First-principles data

At the ωB97M-V//ωB97X-D3(BJ) level, the gas-phase dissociative ionization e⁻ + SiCl2(NHMe2) → SiCl2⁺ + HNMe2 + 2 e⁻ (remark: not checked against measurements) shows a 0 K thermochemical limit for the reaction of 10.80 eV. At the PBEsol level, the band of the scissor of SiH2 bonded to two O (one mode per cell) at the reacting site after the step O-SiH3* + H2O → O-SiH2(OH)* + H2 (earlier: SiH3(NiPr2) binds at O-H and loses NiPr2 as HNiPr2) on hydroxylated α-cristobalite SiO<sub>2</sub>(101) (single silanols, 4.9 OH/nm²) (A<sub>cell</sub> = 1.6 nm²) (remark: not checked against measurements; the product may have lower forms) shows an integrated IR absorption intensity per cell, polarised along the surface normal of 78 km/mol. According to r²SCAN+rVV10, Hf<sub>0.5</sub>Zr<sub>0.5</sub>O<sub>2</sub>:Sr (Pca2₁, 3.12% cation-site substitution, 1.56% of O sites vacant for charge balance) ((111) film, in-plane biaxial strain +1%, a single quasi-random Zr<sub>16</sub>Hf<sub>15</sub>SrO<sub>63</sub> configuration) has a ⟨Z*⟩ of Sr of 2.64 e, a ⟨Z*⟩ of Hf of 5.23 e, a ⟨Z*⟩ of Zr of 5.29 e and a ⟨Z*⟩ of O of -2.63 e. According to transition-state theory on rev-vdW-DF2//r²SCAN+rVV10, (cyclopentadienyl)tris(dimethylamido)hafnium adsorbed on a full inhibitor layer of trimethylamine (bound by NMe3 → C3H8N* + ½ H2; 3.4 per nm²), less one molecule per cell, on bare tungsten(110) (slab cell with a surface area of 1.48 nm²) (remark: not checked against measurements; with estimated vibrations) has an Arrhenius E<sub>a</sub> for molecular desorption at 250 °C of 0.81 eV, a decadic logarithm of the molecular desorption rate constant in s⁻¹ at 150 °C of 9.4, a decadic logarithm of the molecular desorption rate constant in s⁻¹ at 250 °C of 11.3 and a decadic logarithm of the molecular desorption rate constant in s⁻¹ at 350 °C of 12.5. According to transition-state theory with Eckart tunneling on ωB97M-V//ωB97X-D3(BJ), the gas-phase silylation reaction Nb(CH<sub>3</sub>O)<sub>5</sub> + SiH<sub>4</sub> → Nb(CH<sub>3</sub>O)<sub>4</sub>(SiH<sub>3</sub>) + CH<sub>3</sub>OH (remark: not checked against measurements) has a log₁₀ reaction probability per collision (100 °C, high-pressure limit) of -22.8, a log₁₀ reaction probability per collision (200 °C, high-pressure limit) of -18.9, a log₁₀ reaction probability per collision (300 °C, high-pressure limit) of -16.3 and a log₁₀ reaction probability per collision (400 °C, high-pressure limit) of -14.5. At the r²SCAN ΔSCF on r²SCAN+rVV10 geometries level, an O atom (bonded to Mo) of intact adsorbed MoO2Cl2 on hydroxylated (-111) surface of monoclinic HfO<sub>2</sub> with 2.3 terminal and 2.3 bridging OH groups per nm² (adsorbed at a surface density of 0.76 × 10¹⁴ per cm²) (remark: its lab check passed, but had no case like this) shows a BE(O 1s) relative to E<sub>vac</sub> of the surface prior to adsorption (single-line experimental calibration) of 535.96 eV, an O 1s BE shift from the substrate signal of 0.75 eV, an initial-state part of BE(O 1s) − BE(substrate O 1s) of 1.12 eV and a final-state component of the O 1s CLS (referenced to the substrate line) of -0.37 eV. According to rev-vdW-DF2, bond scission in CCHCHCHC* to give CHCHCHC* and a carbon adatom on Rh(111) with a pre-existing nitrogen adlayer of 4.0 atoms per nm² (lateral cell area: 1.01 nm²) (remark: this method missed its lab check on clean surfaces' barriers; the layer rearranges into a higher form than its reference, and a lower one may exist) has an E<sub>a</sub> of the reverse step, with the products adsorbed apart as the reference of 0.77 eV. At the ωB97M(2)//PBE0-D3(BJ) level, the gas-phase reaction SiH3Cl → SiH2Cl + H (remark: not checked against measurements) shows a molar reaction enthalpy at 298 K of 386.3 kJ mol⁻¹. At the HSE06 on r²SCAN geometries level, an In atom (bonded to 5 O; 3.79 Å from the defect) at an O vacancy (charge +2; the missing O was bonded to 2 In, 1 Ga and 1 Zn; nearest metals In at 2.3 Å, In at 2.3 Å, Zn at 2.5 Å, Ga at 2.9 Å and Ga at 3.2 Å) in InGaZnO<sub>4</sub> in the amorphous state (remark: such values missed their lab check, which had only other elements; a learned potential made the glass) shows a ¹¹⁵In NMR quadrupolar coupling parameter C_Q of 288 MHz. At the r²SCAN+rVV10 level, Au (single atom) / free-standing pristine 1L 1H-WSe<sub>2</sub> (remark: this method missed its lab check) shows a −ΔE<sub>ads</sub> at the most stable site, relative to the free atom of 0.95 eV, an energy at the top of the pass-through barrier, relative to the atom far from the sheet of 3.38 eV, a most favourable site energy per Au atom relative to bulk Au of 2.87 eV and an energy relative to bulk Au at the transition state for passing through of 7.20 eV. At the PBEsol + dilute-defect thermodynamics with r²SCAN vibrations level, interstitial Si in RuSi [Pm-3m] (in an open site, not as a dumbbell, lowest such form found) (remark: not checked against measurements) shows a log10 of the equilibrium defect site fraction (per lattice site) at 400 °C, on-stoichiometry of -43.5, a log10 of the equilibrium defect concentration per lattice site at 400 °C with 0.2 at.% excess Ru of -46.7 and a log10 of the equilibrium defect concentration per lattice site at 400 °C with 0.2 at.% excess Si of -40.2. At the optB88-vdW//r²SCAN+rVV10 level, the reaction Ru(tmm)(CO)3 → Ru(tmm)(CO)3* (between the inhibitors; Ru(tmm)(CO)3 = tricarbonyl(trimethylenemethane)ruthenium) at a full inhibitor layer of ethanol (bound by EtOH → C2H5O* + ½ H2; 5.9 per nm²), less one molecule per cell, on bare molybdenum(110) (slab cell with a surface area of 1.54 nm²) (remark: not checked against measurements; a lower path may exist; the inhibitors move aside, over an unknown barrier; the reference layer relaxed to a lower form; the top may be a constrained point on the way into the layer) shows an E<sub>TS</sub> − E(separated reactants) of 0.91 eV and an E<sub>TS</sub> − E<sub>IS</sub>, with the adsorbed state as initial state (IS) of 1.25 eV. At the DD-r²SCAN level, the N<sub>P</sub>-V<sub>In</sub> associate in zinc blende indium(III) phosphide (lowest-energy configuration for each charge state) shows a relaxation volume of the defect with charge -3, electron chemical potential at the VBM of -32.2 Å3, a relaxation volume of the defect with charge -3, electron chemical potential at the CBM of -74.3 Å3, a change in formation energy per unit tensile biaxial strain in the (001) plane for charge state -3 with the Fermi level at the valence band maximum of 130 meV/%, a strain sensitivity of the defect formation energy under [110] uniaxial tensile stress, signed minimum over orientations (q = -3, Fermi level at VBM) of 46 meV/% and a formation energy change per unit tensile strain under [110] uniaxial stress, highest value over orientations, q = -3, E<sub>F</sub> at the valence band maximum of 82 meV/%. According to PBE0-D3(BJ)//ωB97X-D3(BJ), the gas-phase ion-pair formation e⁻ + SiF4(PMe3) → SiF4⁻ + PMe3⁺ + e⁻ (remark: not checked against measurements) has a 0 K thermochemical limit for the reaction of 8.12 eV. According to scalar-relativistic Hartree-Fock, an isolated neutral H–As atom pair (lowest-lying state found, measured from the free-atom dissociation limit) (remark: not checked against measurements) has an interaction energy at a separation of 1.2 Å of -0.321 eV and an interaction energy at a separation of 1.3 Å of -1.273 eV. According to PBEsol, a single Ti adatom on two layers of pseudomorphic Ti on Ta(110) (remark: the same calculation in r2SCAN+rVV10 missed its lab check on metal adatoms; the added element's arrangement is assumed) has an adsorption energy relative to the free atom (negative = bound) of -4.691 eV. According to PBE0-D3(BJ)//ωB97X-D3(BJ), gaseous GaH2Br (name: bromodihydridogallium) has an IP_vert of 10.27 eV. According to transition-state theory on r²SCAN+rVV10, the reaction C2H3O2* + H2 → AcOH + H* at a full inhibitor layer of acetic acid (bound by AcOH + NH2* → C2H3O2* + NH3; 4.3 per nm²) on a-Si<sub>3</sub>N<sub>4</sub> slab terminated by NH<sub>2</sub> (4.3 nm⁻²) and NH (4.3 nm⁻²) (1.16 nm² slab cell, gas phase at 10 Pa) (remark: this method missed its lab check on layers' densities and losses; its edge-sharing tetrahedra may be unusually reactive; one patch of a glass that a learned potential made; the slab has a lower form) has a log10[k<sub>des</sub>(product) (s⁻¹)] at 250 °C of 10.5 and a log10 of the probability of reaction per gas-surface collision at 250 °C of -22.4. According to r²SCAN+rVV10, the reaction O-[C3H7Cl2Si]* + MoO2Cl2 → O-MoOCl2(O[C3H7Cl2Si])* at a full inhibitor layer of trichloro(propyl)silane (bound by Si(nPr)Cl3 + H* → SiC3H7Cl2* + HCl; 2.7 per nm²), less one molecule per cell, on amorphous Al<sub>2</sub>O<sub>3</sub> with 7.2 OH per 100 Å² of surface (slab cell with a surface area of 1.11 nm²) (remark: not checked against measurements; one patch of a glass that a learned potential made; the slab has a lower form) has a reaction energy to the adsorbed products, relative to the separated reactants of -0.88 eV. At the r²SCAN+rVV10 level, the reaction H2O(g) → OH* + H* (dissociative adsorption) at the two atoms of the upper terrace's last dimer (bare Si and bare Si) on clean silicon (001) 2×1 surface with SB steps of the rebonded type (lateral cell area of 4.73 nm²) (remark: this method missed its lab check on barriers; the steps were kept buckled, though a level form with spins is lower in some methods) shows a surface reaction barrier from the adsorbed reactant, E<sub>act</sub> of 0.49 eV, a saddle-point energy relative to the separated reactants of -0.46 eV and a reverse barrier height E<sub>b</sub>,rev of 2.14 eV. According to DD-RSH-CAM, the point defect Al<sub>Pb</sub> in lead zirconium oxide (PbZrO<sub>3</sub>) [Pbam, #55] (at the 4h position with 8 O nearest neighbours, average bond length 2.73 Å) (remark: a lower state may be missing; this method missed its lab check) has an ε(+/-) − E<sub>v</sub> of 4.06 eV and an E<sub>c</sub> − ε(+/-) of 0.31 eV. According to HSE06, the N dopant at the O site of amorphous Ga-Zn-O with cation ratio Ga:Zn = 1:5 (O site with Zn nearest neighbors at 1.90, 1.95, 1.99 and 2.06 Å before doping, E<sub>C</sub> − E<sub>F</sub> = 0, energies referred to ½N<sub>2</sub> and ½O<sub>2</sub>) (remark: a learned potential made the glass; not checked against measurements, and a related check on crystals missed; a single hole may be bound too weakly; one site in one model) has a ΔE<sub>f</sub> (charge 0) of 4.59 eV. At the transition-state theory on rev-vdW-DF2//r²SCAN+rVV10 level, tetrakis(dimethylamido)hafnium adsorbed on a full inhibitor layer of 3-hexyne (bound by hexyne + H* → C6H11*; 2.7 per nm²), less one molecule per cell, on amorphous TiO<sub>2</sub> with 4.1 OH per 100 Å² of surface (1.46 nm² slab cell, gas phase at 10 Pa) (remark: not checked against measurements; it binds more strongly between the inhibitors; one patch of a glass that a learned potential made; rates may be too high at low temperature; with estimated vibrations) shows a log10 of the equilibrium fractional coverage by the intact molecule at 250 °C, ignoring reactions of -9.3. According to LDA on r²SCAN geometries, slip by 1/3[-12-10] on (10-10) in CdSe [P63mc] (between atomic planes 2.51 Å apart) (remark: not checked against measurements) has a γ<sub>us</sub> (normal and lateral relaxation) of 507 mJ/m².